DFT results

| formula | case | theory | remark | XPS chemical shift of Zn 2p3/2 from the substrate component [eV] |
|---|---|---|---|---|
| fluorinated ZnO(10-10) (wurtzite) with F at 11.9 per nm² | surface Zn atom (bonded to 2 O and 2 F, and to O of the adsorbate; 1.0 Å below the adsorbate-free surface's top heavy atom) beside intact adsorbed RuO4, adsorbate coverage of 0.75 per nm² | PBEsol ΔSCF on r2SCAN+rVV10 geometries | its lab check passed, but had no case like this; the surface is metastable, as it has a lower form | 0.11 |